Computed values

We ran GGA-PBEsol on Mo2AsP3 (space group Cm) and found that its density of states within about 0.4 eV of the Fermi level is 0.324 states/eV per atom and its energy of mixing from MoP2 and MoAs2 in the C2/m structure is 28.69 meV/atom.
When CoAl2 (space group I4/mmm) is calculated with r2SCAN meta-GGA, the bulk modulus is 158 GPa.
When Sn substituting for Ga in AlGa2As3 (space group Imm2) (1 in 10) is calculated with r2SCAN meta-GGA, the calculated widest gap near the Fermi level is 0.930 eV and the calculated gap between filled and empty levels is 0.000 eV.
When a 2D form of TiSnS4 (space group P2/m) (1 monolayer) is calculated with PBE+D3(BJ), the mean distance to the nearest neighbour is 2.473 Å, the height between the outermost atoms is 2.923 Å, the lattice constant a is 3.516 Å and the lattice constant b is 6.221 Å.